Calculated properties

1. tetragonal dinickel boride (I4/mcm), biaxially strained by -1% in the (100) plane: GGA-PBE density of states within about 0.2 eV of the Fermi energy 0.631 states/eV per atom, E_strain 2.091 meV/atom
2. orthorhombic Hf3Zr4In (Pmm2): r²SCAN+rVV10 density of states within about 0.2 eV of the Fermi energy 0.781 states/eV per atom
3. Pt3Co2Ni (Cmmm): GGA-PBEsol density of states within about 0.2 eV of the Fermi energy 1.088 states/eV per atom, spin polarization around the Fermi energy -54.42 %, largest single-site spin moment (m_max) 1.851 μB
4. orthorhombic LiLaCdP2 (Pmmm): GGA-PBEsol (remark: doubtful) density of states within about 0.2 eV of the Fermi energy 0.251 states/eV per atom
5. monoclinic Hf2ZrNiSi4 (Pm), under uniaxial strain of +1% in the [010] direction: GGA-PBEsol density of states within about 0.2 eV of the Fermi energy 0.488 states/eV per atom, E_strain 0.682 meV/atom, uniaxial stress (tension positive) 1.187 GPa
6. tetragonal YNi2Si2 (I4/mmm), uniaxial strain ∥ [001]: +2%, transverse dimensions constant: r²SCAN density of states within about 0.2 eV of the Fermi energy 0.619 states/eV per atom
7. cubic Os3Ga (Fm-3m): r²SCAN density of states within about 0.2 eV of the Fermi energy 0.935 states/eV per atom, Fermi-surface average of vF 2.896 10⁵ m/s
8. rhombohedral ordered NiGe0.25Si0.75 (R3), (10-10)-plane biaxial strain: +3%, cell clamped out of plane: r²SCAN+rVV10 density of states within about 0.2 eV of the Fermi energy 0.371 states/eV per atom
9. tetragonal ordered Cd0.5Zn0.5Te (P4/mmm): LAK density of states within about 0.2 eV of the Fermi energy 0.385 states/eV per atom, Fermi-surface average of vF 4.944 10⁵ m/s
10. ZrNbN2 (P-6m2), +1.5% uniaxial strain along [11-20]: GGA-PBE density of states within about 0.2 eV of the Fermi energy 0.412 states/eV per atom, Fermi-surface average of vF 4.128 10⁵ m/s, E_strain 3.333 meV/atom, uniaxial stress (tension positive) 6.196 GPa
11. full-Heusler MnFe2Si, under uniaxial strain of -1% in the [111] direction: GGA-PBE density of states within about 0.2 eV of the Fermi energy 0.997 states/eV per atom, Fermi-surface average of vF 1.328 10⁵ m/s, spin polarization around the Fermi energy 98.55 %, largest single-site spin moment (m_max) 2.412 μB
12. tetragonal Cr2ZrCN2 (I4mm), (001)-plane biaxial strain: -3.6%, cell clamped out of plane: GGA-PBEsol density of states within about 0.2 eV of the Fermi energy 0.512 states/eV per atom, spin polarization around the Fermi energy 16.66 %, largest single-site spin moment (m_max) 1.898 μB, E_strain 61.51 meV/atom, mean biaxial stress (tension positive) -30.23 GPa
13. WMo3 (R-3m), +2.4% uniaxial strain along [1-100], other dimensions held: GGA-PBE density of states within about 0.2 eV of the Fermi energy 0.595 states/eV per atom, Fermi-surface average of vF 7.218 10⁵ m/s, E_strain 11.13 meV/atom, uniaxial stress (tension positive) 9.496 GPa
14. orthorhombic ordered TiSi0.5Ge0.5 (Pmmm), under uniaxial strain of +1.6% in the [100] direction: r²SCAN density of states within about 0.2 eV of the Fermi energy 0.513 states/eV per atom
15. hexagonal TaWS4 (P-6m2): optB88-vdW density of states within about 0.2 eV of the Fermi energy 0.398 states/eV per atom
16. tetragonal ordered Hf0.4Ti0.6N (I4/mmm), under uniaxial strain of +1.2% in the [001] direction: GGA-PBE density of states within about 0.2 eV of the Fermi energy 0.394 states/eV per atom, E_strain 2.248 meV/atom, uniaxial stress (tension positive) 5.375 GPa
17. Sr2ZrRuO6 (I4/m): SCAN density of states within about 0.2 eV of the Fermi energy 0.257 states/eV per atom, spin polarization around the Fermi energy -100 %, largest single-site spin moment (m_max) 1.437 μB
18. orthorhombic WRuIrCo (Pmmm), uniaxial strain ∥ [100]: +1.5%, transverse dimensions constant: GGA-PBEsol density of states within about 0.2 eV of the Fermi energy 0.544 states/eV per atom, Fermi-surface average of vF 4.593 10⁵ m/s, E_strain 4.686 meV/atom, uniaxial stress (tension positive) 7.635 GPa
19. monoclinic Si2CGe (Cm): GGA-PBEsol density of states within about 0.2 eV of the Fermi energy 0.135 states/eV per atom
20. monoclinic ordered NiGe0.5Si0.5 (P21): BLYP density of states within about 0.2 eV of the Fermi energy 0.381 states/eV per atom
21. monoclinic Ti2P2As3I3 (Cm): r²SCAN density of states within about 0.2 eV of the Fermi energy 0.349 states/eV per atom
22. tetragonal HfZrTiN3 (I4mm), (100)-plane biaxial strain: +2.25%, cell clamped out of plane: GGA-PBEsol density of states within about 0.2 eV of the Fermi energy 0.362 states/eV per atom, E_strain 20.55 meV/atom, mean biaxial stress (tension positive) 12.93 GPa
23. Mo2GaC MAX phase (P63/mmc), biaxially strained by -2.4% in the (0001) plane: r²SCAN+rVV10 density of states within about 0.2 eV of the Fermi energy 0.520 states/eV per atom
24. cubic Rh2Sb (Fm-3m): optB86b-vdW density of states within about 0.2 eV of the Fermi energy 0.426 states/eV per atom, Fermi-surface average of vF 6.917 10⁵ m/s, Hill shear modulus 52.65 GPa, Young's modulus (Voigt–Reuss–Hill average) 143.2 GPa, elastic modulus C11 250.9 GPa, elastic modulus C12 130.6 GPa
25. rhombohedral Mn2RuNbO6 (R3): GGA-PBE (remark: not the ground state) density of states within about 0.2 eV of the Fermi energy 0.357 states/eV per atom, spin polarization around the Fermi energy 99.91 %, largest single-site spin moment (m_max) 4.613 μB
26. tetragonal V2RuFe (P4/mmm), biaxially strained by -1.6% in the (100) plane: GGA-PBE density of states within about 0.2 eV of the Fermi energy 1.193 states/eV per atom, spin polarization around the Fermi energy 42.16 %, largest single-site spin moment (m_max) 1.299 μB
27. CoRhAl2 (P4/mmm): DFT-LDA density of states within about 0.2 eV of the Fermi energy 0.342 states/eV per atom, Fermi-surface average of vF 4.003 10⁵ m/s
28. cubic Li2CuP (Fm-3m): vdW-DF-cx density of states within about 0.2 eV of the Fermi energy 0.281 states/eV per atom, Fermi-surface average of vF 5.179 10⁵ m/s
29. orthorhombic W2IrNi (Pmmm): GGA-PBE density of states within about 0.2 eV of the Fermi energy 0.690 states/eV per atom, Fermi-surface average of vF 4.012 10⁵ m/s, Hill shear modulus 133.3 GPa, Young's modulus (Voigt–Reuss–Hill average) 348.1 GPa, polarization-averaged intraband plasma energy 5.409 eV, orientation-averaged ρλ product 9.470 10⁻¹⁶ Ω m²
30. Ag4AsCl (R-3m): GGA-PBEsol density of states within about 0.2 eV of the Fermi energy 0.200 states/eV per atom
31. orthorhombic Nb4CN3 (Cmmm), shear strain of +3% between the [001] and [100] directions: GGA-PBEsol density of states within about 0.2 eV of the Fermi energy 0.399 states/eV per atom
32. orthorhombic Ti2TaNi2PdGe3 (Amm2), (001)-plane biaxial strain: +1.5%, cell clamped out of plane: vdW-DF (remark: doubtful: the average over energy may be far from the value at the Fermi level itself, and can even change the other way) density of states within about 0.2 eV of the Fermi energy 0.621 states/eV per atom